compound & space group & theory & result \\
\hline
C7H16AgN3O4 & P-1 & HSE06 & calculated least direct gap 5.24 eV; calculated band gap with spin-orbit coupling 5.23 eV \\
RbCeTiS4 & P21/m & HSE06 & calculated least direct gap 3.12 eV \\